Calculated properties

| formula | case | theory | remark | principal ⁶⁹Ga hyperfine value (smallest in size) [MHz] | principal ⁶⁹Ga hyperfine value (middle in size) [MHz] | principal ⁶⁹Ga hyperfine value (largest in size) [MHz] |
|---|---|---|---|---|---|---|
| α-GaN | scandium replacing gallium complexed with a nitrogen interstitial, charge +2, spin 1/2, about Cs symmetry, nucleus: Ga with 3 N at 1.87 Å, 2.56 Å from the atom with the most spin | DFT-HSE06 | the isotropic part lacks core polarization | 4.59 | 4.72 | 5.62 |